Computed values

α-cristobalite SiO2(101) with 4.9 single silanols per nm², after adding 2.5 HCl per nm², one impact of a neutral 25 eV Ar atom, incident along the normal, aimed at a point 0.1 Å from the highest Si atom, on a line that passes 1.16 Å from H 0.5 Å above the top and 0.81 Å from O 0.1 Å below the top, slab at 0 K | r2SCAN molecular dynamics (remark: the total energy wasn't well conserved; one trajectory, not a mean) | largest recoil energy imparted to any one silicon atom of the target 1.90 eV | largest recoil energy imparted to any one oxygen atom of the target 9.93 eV | largest recoil energy imparted to any one chlorine atom of the target 0.50 eV | largest recoil energy imparted to any one hydrogen atom of the target 0.78 eV